Computed values

tetragonal NiCd3O4 (I4mm, tetragonal) by LDA (remark: doubtful) => density of electronic states g(E) within roughly 0.2 eV on either side of the Fermi level 0.169 states/eV per atom
tetragonal In2SbAs (P4mm, tetragonal) by LDA (remark: doubtful) => density of electronic states g(E) within roughly 0.2 eV on either side of the Fermi level 0.184 states/eV per atom
L12 Pd3La (Pm-3m, cubic), -3% (001) biaxial strain, out-of-plane dimension fixed by LDA (VWN) (remark: doubtful) => density of electronic states g(E) within roughly 0.2 eV on either side of the Fermi level 0.227 states/eV per atom
SnNbSe4, 2D form by RPBE => density of electronic states g(E) within roughly 0.2 eV on either side of the Fermi level 0.504 states/eV per atom
orthorhombic AgCoRhNb (Pmmm, orthorhombic), under biaxial strain of +1% in the (001) plane by PBEsol => density of electronic states g(E) within roughly 0.2 eV on either side of the Fermi level 0.262 states/eV per atom, avg. Fermi velocity vF 3.685 10⁵ m/s, strain energy Es 2.781 meV/atom, mean biaxial stress (tension positive) 3.316 GPa
trigonal TaSi4C3Ge2 (P3m1, trigonal), under 0.5 GPa by GFN1-xTB (tight binding) => density of electronic states g(E) within roughly 0.2 eV on either side of the Fermi level 0.413 states/eV per atom
PtPdSi (F-43m) by PBEsol => density of electronic states g(E) within roughly 0.2 eV on either side of the Fermi level 0.458 states/eV per atom, avg. Fermi velocity vF 6.350 10⁵ m/s
SnHgSeTe (Pmm2) by PBEsol => density of electronic states g(E) within roughly 0.2 eV on either side of the Fermi level 0.224 states/eV per atom, avg. Fermi velocity vF 6.927 10⁵ m/s
tetragonal AlZr2 (I4/mcm, tetragonal), under biaxial strain of +1% in the (001) plane by WC => density of electronic states g(E) within roughly 0.2 eV on either side of the Fermi level 1.157 states/eV per atom
double hexagonal close-packed Fe by PBEsol (remark: doubtful) => density of electronic states g(E) within roughly 0.2 eV on either side of the Fermi level 1.610 states/eV per atom, avg. Fermi velocity vF 2.861 10⁵ m/s
MgSnSb2 (Ima2) by r2SCAN => density of electronic states g(E) within roughly 0.2 eV on either side of the Fermi level 0.440 states/eV per atom
tetragonal AlNi (P4/nmm, tetragonal) by PBEsol => density of electronic states g(E) within roughly 0.2 eV on either side of the Fermi level 0.573 states/eV per atom, avg. Fermi velocity vF 5.011 10⁵ m/s, ħω_p (directional average) 5.936 eV, ωp (basal plane) 6.136 eV, c-axis unscreened plasma energy 5.514 eV, bulk resistivity × MFP, directional mean 7.967 10⁻¹⁶ Ω m²
MnFe6Co (P4/mmm), -0.5% biaxial strain in the (001) plane by PBE => density of electronic states g(E) within roughly 0.2 eV on either side of the Fermi level 0.850 states/eV per atom, spin polarisation near the Fermi level 27.08 %, largest atomic spin magnetic moment 2.336 Bohr magnetons, strain energy Es 0.471 meV/atom, mean biaxial stress (tension positive) -1.268 GPa
HfZr4N5 (R-3m), +3% uniaxial strain along [0001] by PBE => density of electronic states g(E) within roughly 0.2 eV on either side of the Fermi level 0.341 states/eV per atom, uniaxial tensile stress (negative in compression) 9.269 GPa
rhombohedral ZrZnH6 (R-3m, rhombohedral), under 20 GPa by vdW-DF2 (remark: doubtful) => density of electronic states g(E) within roughly 0.2 eV on either side of the Fermi level 0.029 states/eV per atom
hexagonal InZrMgC (P-6m2, hexagonal) by r2SCAN => density of electronic states g(E) within roughly 0.2 eV on either side of the Fermi level 0.295 states/eV per atom
ScTaH2 (Pmmm) by LDA => density of electronic states g(E) within roughly 0.2 eV on either side of the Fermi level 0.401 states/eV per atom, avg. Fermi velocity vF 3.431 10⁵ m/s
1T-PtSe2 (P-3m1, trigonal) by rVV10 => density of electronic states g(E) within roughly 0.2 eV on either side of the Fermi level 0.235 states/eV per atom
cubic RuNbLaKO6 (F-43m, cubic) by vdW-DF-cx => density of electronic states g(E) within roughly 0.2 eV on either side of the Fermi level 0.426 states/eV per atom, spin polarisation near the Fermi level -10.47 %, largest atomic spin magnetic moment 0.216 Bohr magnetons
monoclinic VTi3HfN5 (Cm, monoclinic), under biaxial strain of +2% in the (100) plane by LAK => density of electronic states g(E) within roughly 0.2 eV on either side of the Fermi level 0.359 states/eV per atom
hcp Mg (P63/mmc, hexagonal) by vdW-DF2 => density of electronic states g(E) within roughly 0.2 eV on either side of the Fermi level 0.384 states/eV per atom, avg. Fermi velocity vF 10.37 10⁵ m/s, arithmetic mean of the Voigt and Reuss shear moduli 19.25 GPa, Young's modulus E in the Hill approximation 48.81 GPa, stiffness matrix element C11 59.79 GPa, stiffness matrix element C12 23.79 GPa [lab value: shear modulus 17 GPa (hcp), Young's modulus 45 GPa (hcp, 298 K), C11 59.7 GPa (hcp, single crystal, 298 K), C12 25.6 GPa (hexagonal, single crystal, 298 K)]
hexagonal Ni2SSe (P-6m2, hexagonal) by PBE => density of electronic states g(E) within roughly 0.2 eV on either side of the Fermi level 0.626 states/eV per atom, avg. Fermi velocity vF 3.794 10⁵ m/s
delta′-NbN (P63/mmc), +1% biaxial strain in the (0001) plane by r2SCAN => density of electronic states g(E) within roughly 0.2 eV on either side of the Fermi level 0.184 states/eV per atom, avg. Fermi velocity vF 4.650 10⁵ m/s, strain energy Es 4.747 meV/atom, mean biaxial stress (tension positive) 7.259 GPa
rhombohedral MnCoLuO4 (R3m, rhombohedral), under biaxial strain of -1.5% in the (0001) plane by PBE (remark: doubtful) => density of electronic states g(E) within roughly 0.2 eV on either side of the Fermi level 0.164 states/eV per atom, spin polarisation near the Fermi level -58.50 %